formula & case & functional & remark & result \\
\hline
a 4-layer stack of WSe2 in AbA CaC BcB CbC stacking & sites lettered from the bottom, anions in capitals & r²SCAN+rVV10 & not checked against measurements & mean electrostatic potential at layer 2's atoms minus layer 1's (from the bottom) 54.8 mV; electron transfer upward from layer 1 to layer 2 -1.49 ×10¹² cm⁻²; mean electrostatic potential at layer 3's atoms minus layer 2's (from the bottom) 48.3 mV; electron transfer upward from layer 2 to layer 3 -1.46 ×10¹² cm⁻²; mean electrostatic potential at layer 4's atoms minus layer 3's (from the bottom) -6.8 mV; electron transfer upward from layer 3 to layer 4 0.10 ×10¹² cm⁻² \\
an 8-layer stack of WS2 in AbA BcB CaC AbA BcB CaC AbA BcB stacking & sites lettered from the bottom, anions in capitals & LDA & not checked against measurements & mean electrostatic potential at layer 2's atoms minus layer 1's (from the bottom) -66.6 mV; mean electrostatic potential at layer 3's atoms minus layer 2's (from the bottom) -79.0 mV; mean electrostatic potential at layer 4's atoms minus layer 3's (from the bottom) -79.2 mV; mean electrostatic potential at layer 5's atoms minus layer 4's (from the bottom) -79.5 mV; mean electrostatic potential at layer 6's atoms minus layer 5's (from the bottom) -79.4 mV; mean electrostatic potential at layer 7's atoms minus layer 6's (from the bottom) -79.2 mV \\
a 4-layer stack of MoS2 in AbA CaC AcA CbC stacking & sites lettered from the bottom, anions in capitals & HSE06 on r²SCAN+rVV10 geometries & not checked against measurements & mean electrostatic potential at layer 2's atoms minus layer 1's (from the bottom) 56.2 mV; mean electrostatic potential at layer 3's atoms minus layer 2's (from the bottom) 0.0 mV; mean electrostatic potential at layer 4's atoms minus layer 3's (from the bottom) -56.2 mV \\
3-layer stack of BN in Ab Ba Ab stacking & bottom-up stacking notation, uppercase anions & LDA & not checked against measurements & mean electrostatic potential at layer 2's atoms minus layer 1's (from the bottom) 16.9 mV; mean electrostatic potential at layer 3's atoms minus layer 2's (from the bottom) -16.9 mV \\
3-layer stack of H-MoTe2 in AbA CaC AcA stacking & bottom-up stacking notation, uppercase anions & r²SCAN+rVV10 & not checked against measurements & mean electrostatic potential at layer 2's atoms minus layer 1's (from the bottom) 56.1 mV; electron transfer upward from layer 1 to layer 2 -1.66 ×10¹² cm⁻²; mean electrostatic potential at layer 3's atoms minus layer 2's (from the bottom) -5.2 mV; electron transfer upward from layer 2 to layer 3 0.10 ×10¹² cm⁻² \\